Simulation summary

crystal & system & functional & remark & r$_{min}$ at 3000 eV [Å] \\
\hline
an isolated pair of neutral K and La atoms & lowest electronic state found, head-on collision, by centre-of-mass energy & scalar-relativistic CCSD(T) & not checked against measurements; less sure, as one determinant describes the pair poorly & 0.4168 \\